crystal  space group  case  functional  remark  result
As4P3Cl3  Pc  +0.75% biaxial strain in the (001) plane  PBE+D3(BJ)  -  longest Cl bond length in the first coordination shell 2.338 Å
MgFeO2  #123  -  SevenNet-l3i5 (machine-learned potential)  without LO-TO splitting  highest-frequency Γ mode without LO–TO splitting 535 cm-1
tetragonal ZrO2  -  under 2 GPa  rigid-ion Morse (force field)  doubtful: this method may have relaxed the cell to another structure than the given one  lowest optical-branch frequency at the BZ center (negative for an imaginary mode) 444.9 cm-1
CsPbBrCl2 perovskite  #123  ε_biax = -2% in the (100) plane  GLLB-SC  -  directionally averaged hole effective mass (harmonic mean) 0.199 m_0